Computed values

Q: What does r2SCAN+rVV10 give for hexagonal Na₂Ba₄C₁₂H₇ (P6̄m2, no. 187)?
A: The volume is 14.1 Å³ per atom.

Task: estimate the DFT (r2SCAN) result for a (101̄2)-oriented trigonal Hf₃CoIrCuInSb₂ surface (P3m1, no. 156) (no spin) (remark: may be polar).
Answer: surface energy 1.88 J/m²

Task: estimate the RPA, on RPBE's structures result for a (0001)-oriented trigonal ZrRh₃Au₂ surface (P3̄m1, no. 164) (sites: 2).
Answer: adsorption energy of CO in the RPA -0.16 eV

Task: estimate the DFT (r2SCAN) result for a (102̄)-oriented monoclinic ordered OsGe₀.₅Si₀.₅ surface (P2₁, no. 4).
Answer: surface energy 2.04 J/m²

Task: estimate the DFT (r2SCAN) result for tetragonal LaCoSi₃ (I4mm, no. 107).
Answer: energy of formation -0.62 eV per atom

Q: What does DFT (r2SCAN) give for Bi10As14O35 (P1)?
A: The volume is 16.1 Å³ per atom.

Q: What does DFT (r2SCAN) give for cubic Mo₆N₇ (Fm3̄m, no. 225)?
A: The energy of formation is -0.45 eV per atom.

Q: What does r2SCAN+rVV10 give for trigonal MnZr₃Se₇ (P3̄, no. 147)?
A: The net moment is 0.00 μB per atom.

Q: What does DFT (r2SCAN) give for tetragonal Ag₂₂Cu₈TiTa₈MoTe₄₀ (P4̄, no. 81)?
A: The density is 6.37 g/cm³, the energy above competing phases is 5 meV/atom and the cohesive energy is 3.52 eV/atom.

Q: What does r2SCAN+rVV10, against HSE06's band edges give for Ga at the Ge position in triclinic Cu₂Zn₂Ge₃I₁₂ (P1̄, no. 2)?
A: The defect's donor level, below the conduction-band bottom is 1.67 eV, the defect's acceptor level, above the valence-band top is 1.01 eV and the defect's deepest level, from the nearer band edge is 1.01 eV.

Q: What does DFT (LDA) give for ScHf5Pd16Si7 (I4mm)?
A: The shear modulus is 79 GPa and the Young's modulus is 210 GPa.

Q: What does DFT (r2SCAN) give for orthorhombic ScHfSi₂ (Amm2, no. 38)?
A: The net moment is 0.00 μB per atom.

Q: What does DFT (r2SCAN) give for hexagonal nickel monophosphide (P6₃/mmc, no. 194)?
A: The shear modulus is 72 GPa and the Young's modulus is 190 GPa.

Task: estimate the DFT (r2SCAN) result for U3Ni3As4 (I-43d).
Answer: energy of formation -0.84 eV per atom

Q: What does a learned potential, on slabs that it relaxed and DFT didn't give for tetragonal Na₂Ni₂N (P4/mmm, no. 123) (face: (0 0 1))?
A: The mean surface energy of the equilibrium shape, from slabs that a learned potential relaxed and DFT didn't is 0.12 J/m², the share of the equilibrium shape on its main form of face, from slabs that a learned potential relaxed and DFT didn't is 97 %, the flatness of the equilibrium shape, from slabs that a learned potential relaxed and DFT didn't is 1.12, the elongation of the equilibrium shape, from slabs that a learned potential relaxed and DFT didn't is 1, the sphericity of the equilibrium shape, from slabs that a learned potential relaxed and DFT didn't is 0.86 and the share of the equilibrium shape on {001}, from slabs that a learned potential relaxed and DFT didn't is 0.00 %.

Task: estimate the DFT (r2SCAN) result for a neutral Cu-site vacancy in orthorhombic Hf₅Ir₂Cu₃AlSn₄ (Imm2, no. 44) (Cu-rich).
Answer: defect formation energy 1.49 eV

Q: What does an estimate of Ce³⁺'s light (r2SCAN+U ΔSCF and a learned potential's force constants, scaled to measurement) give for cubic RbSrBO₃ (P2₁3, no. 198)?
A: The estimated energy of Ce³⁺'s 5d-4f emission is 2.60 eV.

Q: What does DFT (r2SCAN) give for a (101̄)-oriented monoclinic K₄Mg₂OSe₃ surface (Cm, no. 8)?
A: The surface energy is 0.29 J/m².

Q: What does r2SCAN+rVV10 give for PbCd2S3 (Pmn21)?
A: The shear modulus is 17 GPa and the Young's modulus is 46 GPa.

Task: estimate the r2SCAN+rVV10 result for monoclinic Ba₅PS₃ (P2/m, no. 10).
Answer: energy of formation -1.96 eV per atom

Task: estimate the DFT (r2SCAN) result for Nb9O21(PO4) (I-4).
Answer: net moment 0.00 μB per atom

Task: estimate the DFT (r2SCAN) result for IrSiAsP (P21/c).
Answer: volume 16.9 Å³ per atom

Q: What does DFT (r2SCAN) give for Gd2Al2Si3O12 (I41/acd)?
A: The energy of formation is -3.28 eV per atom.

Task: estimate the DFT (r2SCAN) result for orthorhombic Ta₄SbSe (Pmma, no. 51).
Answer: energy of formation -0.33 eV per atom

Task: estimate the DFT (r2SCAN) result for LiMg4RhF12 (P21).
Answer: density 3.62 g/cm³, energy above competing phases 48 meV/atom and cohesive energy 4.63 eV/atom

Q: What does r2SCAN+rVV10 give for a (0001)-oriented trigonal chromium disulfide surface (P3̄m1, no. 164)?
A: The work function is 6.51 eV.

Q: What does DFT (r2SCAN) give for orthorhombic Sr₂C₂O (Pnma, no. 62)?
A: The volume is 18.2 Å³ per atom.

Task: estimate the DFT (r2SCAN) result for monoclinic Na₂CrO₃ (Cc, no. 9) (remark: the magnetic order is undecided).
Answer: largest atomic moment 1.47 μB, magnetisation 0.30 T and lead of parallel spins over the best other order 0.0 meV per magnetic atom

Task: estimate the HSE06+D3 result for PbIn2Te4 (R-3m).
Answer: net moment 0.00 μB per atom

Task: estimate the DFT (r2SCAN) result for a (001)-oriented monoclinic KHf₄Ta₂N₉ surface (C2/m, no. 12).
Answer: ionization potential 3.42 eV

Task: estimate the hybrid DFT (HSE06) result for triclinic Li₆TaSb₁₇O₄₈ (P1, no. 1).
Answer: calculated band gap with spin-orbit coupling 3.29 eV, density 6.24 g/cm³ and energy above competing phases -1 meV/atom

Task: estimate the DFT (r2SCAN) result for tetragonal Nb₄Ni₁₄PbSb₂ (I4/mmm, no. 139).
Answer: density 9.00 g/cm³, energy above competing phases 60 meV/atom, cohesive energy 4.91 eV/atom and states at Fermi level 0.51 per eV per atom